Computed values

Calculations on an O atom (neighbours Ga at 1.80 Å (which has 4 O), Zn at 1.93 Å (4 O), In at 2.09 Å (5 O)) in glassy InGaZnO4 (quench 1, defect-free, rearranged to lower energy, 1 eV broadening, energies calibrated to expt. ZnO peak) with LAK with a full core hole on r2SCAN geometries (remark: such values missed their lab check; a learned potential made the glass) yield an O K-edge onset energy (σ = 0.25 Mb) of 531.80 eV, an O K-edge XAS intensity-weighted average energy (IWAE, 528–548 eV) of 538.68 eV, a photon energy of the 1st of 3 absorption maxima at the oxygen K edge of 534.9 eV, a hν at the 2nd of 3 O K-edge absorption maxima of 537.7 eV and an O K-edge absorption peak energy (3rd of 3 peaks) of 545.2 eV.